r²SCAN gives orthorhombic hafnium carbodiimide in Pbcn, No. 60 (300 K) a median MFP of heat-carrying phonons of 21 nm and a median τph (heat carriers) of 7.7 ps.
r2SCAN with HSE06 band edges gives antisite barium on the platinum sublattice in trigonal Ba5 O9 Pt2 in P321, No. 150 (2d (1/3, 2/3, z) with z = 0.9, growth limit where the defect's ΔHf is lowest) a ΔEf(q = -1) with the Fermi energy at the VBM of 4.77 eV and a ΔEf(q = -2) with the Fermi energy at the VBM of 5.93 eV.
r²SCAN predicts that recoil-free γ-ray resonance absorption by iridium-193 in orthorhombic B1 In2 Ir2 in Immm, No. 71 has an Ir quadrupole splitting of -3.33 mm/s, an iridium electric field gradient (Vzz) of -21.2 ×10²¹ V/m² and an iridium electric field gradient (EFG) asymmetry parameter of 0.34.
r2SCAN+SOC predicts that cubic Fe2 Ge1 Zr1 in Fm-3m, No. 225 has an anisotropy constant K of 0.60 MJ/m³ and a magneto-crystalline anisotropy energy E_MCA of 0.11 meV per magnetic atom.